Simulation summary

RuCp2 adsorbed on Ru(0001) precovered with 10.1 O per nm², slab area 1.59 × 10⁻¹⁴ cm² per cell / RPBE//rev-vdW-DF2 (remark: the same calculation in rev-vdW-DF2 missed its lab check on clean surfaces; includes a transfer of charge that depends on the cell, and is probably overstated; it binds differently on the clean surface) / change in E_ads with respect to the pristine surface (positive = less strongly bound) -0.57 eV
amorphous In-Ga-Zn oxide (In:Ga:Zn = 2:1:3), Zn atom (neighbours O at 1.90, 2.01, 2.01 and 2.07 Å; nearest metal Zn at 2.96 Å; 4.96 Å from the defect) at an O vacancy (charge +1; the missing O was bonded to 2 In and 2 Zn; nearest metals Zn at 2.0 Å, In at 2.1 Å, In at 2.4 Å, Zn at 2.8 Å and In at 3.4 Å) / r²SCAN (remark: not checked against measurements; a learned potential made the glass; it may ionize in a larger cell; the isotropic part lacks core polarization; this form is never the stable one in HSE06) / isotropic ⁶⁷Zn hyperfine coupling constant 24.6 MHz / smallest-magnitude principal component of the zinc-67 hyperfine interaction 23.9 MHz / intermediate-magnitude ⁶⁷Zn A-tensor principal component 24.0 MHz / largest-magnitude principal component of the zinc-67 hyperfine interaction 25.9 MHz
fluorinated monoclinic HfO2(-111) surface (18.3 F/nm²), surface O atom (bonded to 3 Hf; 4.7 Å below the adsorbate-free surface's top heavy atom; one of 3 alike) beside intact adsorbed aniline, adsorbed at a surface density of 0.76 × 10¹⁴ per cm² / r2SCAN ΔSCF on r2SCAN+rVV10 geometries (remark: its lab check passed, but had no case like this; the surface is metastable, as it has a lower form; a bond of the surface opens) / O 1s XPS peak position on a binding-energy scale zeroed at the adsorbate-free surface's vacuum level and calibrated with one measured line 537.36 eV / O 1s core-level shift with respect to the substrate line -0.48 eV / O 1s initial-state shift vs. the substrate line -0.37 eV / final-state term of ΔEB(O 1s) relative to the substrate peak -0.11 eV
Hf0.5Zr0.5O2 in the tetragonal P42/nmc structure with Y replacing 6.25% of the cations, charge-balanced by vacancies on 1.56% of the O sites, in-plane lattice fixed to the polar phase's (001) plane at +2% biaxial strain, most stable orientation of this phase, one Hf15Zr15Y2O63 special quasirandom structure / r2SCAN+rVV10 (remark: not checked against measurements; the tetragonal cell is distorted, and is tetragonal only on average) / shortest cell edge in the pseudocubic setting 5.152 Å / intermediate pseudocubic lattice parameter 5.156 Å / largest of the three pseudocubic cell lengths 5.368 Å
beta-Ga2O3 [C2/m], Ag on Ga's site, on the Ga site with 6 O neighbours at a mean 2.00 Å, net spin 0 μB at charge +2 and 1 μB at charge +1 / r²SCAN (remark: one charge would lose its carrier to a band; the host also self-traps holes; from an extrapolated curve; such barriers missed their lab check, and real ones can be far lower) / Marcus barrier height for hole trapping at the defect with charge +1 0.24 eV
decomposition of surface-bound CH3C(O)O to surface-bound CH2C(O)O and hydrogen adatom on Mo(111) / RPBE//rev-vdW-DF2 (remark: not checked against measurements) / ΔE of reaction with adsorbates at infinite separation -0.12 eV
β-Si3N4 [P63/m], C on Si's site next to C on Si's site, charge +1, Cs symmetry, atom: the defect's C with the shorter distance to its nearest N, with 3 N as neighbours / r²SCAN / highest single-atom vibrational wavenumber with all other atoms frozen 1107 1/cm / middle principal Einstein frequency of the atom with the rest of the lattice held fixed 1023 1/cm / single-atom vibrational frequency in the softest direction with all other atoms frozen 633 1/cm
Ir [Fm-3m], free-standing 1.78 nm thick (111) film, 8 atomic layers, with 7.8 O atoms/nm² adsorbed in an ordered layer on the top face / PBEsol on rescaled r2SCAN geometries / Fermi-level DOS normalized per conductor atom 1.04 states/(eV atom)